DFT results

## C₁₆H₁₈O₂ in Fdd2, no. 43
r2SCAN with spin–orbit coupling results
valence spin splitting: 0.00 meV
conduction spin splitting: 0.00 meV

## Nb₃TeBr₄Cl₃ in P3m1, no. 156
r2SCAN with spin–orbit coupling results
valence spin splitting: 6 meV
valence spin splitting coefficient α: 0.05 eV Å
conduction spin splitting: 0.00 meV

## Ba₂AsAt in R-3m, no. 166
r2SCAN with spin–orbit coupling results
valence spin splitting: 0.00 meV
valence spin splitting coefficient α: 0.00 eV Å
conduction spin splitting: 0.00 meV
conduction spin splitting coefficient α: 0.00 eV Å

## C12H8N2O4S in C2/c
r2SCAN with spin–orbit coupling results
valence spin splitting: 0.00 meV
valence spin splitting coefficient α: 0.00 eV Å
conduction spin splitting: 0.00 meV
conduction spin splitting coefficient α: 0.00 eV Å

## InNa₃Cl₆ in P-31c, no. 163
r2SCAN with spin–orbit coupling results
valence spin splitting: 0.00 meV
valence spin splitting coefficient α: 0.00 eV Å
conduction spin splitting: 0.00 meV
conduction spin splitting coefficient α: 0.00 eV Å

## C₁₆H₁₂Cl₂O₃ in Cc, no. 9
r2SCAN with spin–orbit coupling results
valence spin splitting: 0.00 meV
conduction spin splitting: 0.00 meV

## C₈H₂₈Cu₂N₁₂O₆S₆ in P-1, no. 2
r2SCAN with spin–orbit coupling results
valence spin splitting: 0.00 meV
valence spin splitting coefficient α: 0.00 eV Å
conduction spin splitting: 0.00 meV
conduction spin splitting coefficient α: 0.00 eV Å

## C₁₈H₂₀N₄ in P-1, no. 2
r2SCAN with spin–orbit coupling results
valence spin splitting: 0.00 meV
valence spin splitting coefficient α: 0.00 eV Å
conduction spin splitting: 0.00 meV
conduction spin splitting coefficient α: 0.00 eV Å

## BiK₂HCl₆ in P1, no. 1
r2SCAN with spin–orbit coupling results
valence spin splitting: 0.00 meV
valence spin splitting coefficient α: 0.09 eV Å
conduction spin splitting: 220 meV
conduction spin splitting coefficient α: 0.75 eV Å

## Sr₆AsP₂N in P2₁/c, no. 14
r2SCAN with spin–orbit coupling results
valence spin splitting: 0.00 meV
valence spin splitting coefficient α: 0.00 eV Å
conduction spin splitting: 0.00 meV
conduction spin splitting coefficient α: 0.00 eV Å

## CaBr2·H2O in Pnma
r2SCAN with spin–orbit coupling results
valence spin splitting: 0.00 meV
valence spin splitting coefficient α: 0.00 eV Å
conduction spin splitting: 0.00 meV
conduction spin splitting coefficient α: 0.00 eV Å

## InK₂RbBr₄ in P2/m, no. 10
r2SCAN with spin–orbit coupling results
valence spin splitting: 0.00 meV
valence spin splitting coefficient α: 0.00 eV Å
conduction spin splitting: 0.00 meV
conduction spin splitting coefficient α: 0.00 eV Å

## RbTaCl6 in R-3m
r2SCAN with spin–orbit coupling results
valence spin splitting: 0.00 meV
valence spin splitting coefficient α: 0.00 eV Å
conduction spin splitting: 0.00 meV
conduction spin splitting coefficient α: 0.00 eV Å

## Li₃BiO(OH)₄·2H₂O in P-1, no. 2
r2SCAN with spin–orbit coupling results
valence spin splitting: 0.00 meV
valence spin splitting coefficient α: 0.00 eV Å
conduction spin splitting: 0.00 meV
conduction spin splitting coefficient α: 0.00 eV Å

## Bi₄Ni₄Ti₃ in I-42m, no. 121
r2SCAN with spin–orbit coupling results
valence spin splitting: 29 meV
valence spin splitting coefficient α: 0.42 eV Å
conduction spin splitting: 0.00 meV

## Mg4Sb2O9 in P-3c1
r2SCAN with spin–orbit coupling results
valence spin splitting: 0.00 meV
valence spin splitting coefficient α: 0.00 eV Å
conduction spin splitting: 0.00 meV
conduction spin splitting coefficient α: 0.00 eV Å

## C₃₄H₂₈CaN₂O₈P₂ in C2, no. 5
r2SCAN with spin–orbit coupling results
valence spin splitting: 0.00 meV
conduction spin splitting: 0.00 meV

## NaAsP₂O₈ in C2/m, no. 12
r2SCAN with spin–orbit coupling results
valence spin splitting: 0.00 meV
valence spin splitting coefficient α: 0.00 eV Å
conduction spin splitting: 0.00 meV
conduction spin splitting coefficient α: 0.00 eV Å

## CdMg₂Tl₃F₉ in P-3m1, no. 164
r2SCAN with spin–orbit coupling results
valence spin splitting: 0.00 meV
valence spin splitting coefficient α: 0.00 eV Å
conduction spin splitting: 0.00 meV
conduction spin splitting coefficient α: 0.00 eV Å

## SrK₂P₄O₁₂ in I-4, no. 82
r2SCAN with spin–orbit coupling results
valence spin splitting: 14 meV
conduction spin splitting: 0.00 meV

## beta-MoSi2 in P6222
r2SCAN with spin–orbit coupling results
valence spin splitting: 0.00 meV
conduction spin splitting: 1 meV
conduction spin splitting coefficient α: 0.11 eV Å

## Y4Ti2Nb2O15 in Imm2
r2SCAN with spin–orbit coupling results
valence spin splitting: 0.00 meV
conduction spin splitting: 0.00 meV

## chalcopyrite zinc silicon phosphide
r2SCAN with spin–orbit coupling results
valence spin splitting: 0.00 meV
valence spin splitting coefficient α: 0.06 eV Å
conduction spin splitting: 0.00 meV

## NaClF₆ in C2/m, no. 12
r2SCAN with spin–orbit coupling results
valence spin splitting: 0.00 meV
valence spin splitting coefficient α: 0.00 eV Å
conduction spin splitting: 0.00 meV
conduction spin splitting coefficient α: 0.00 eV Å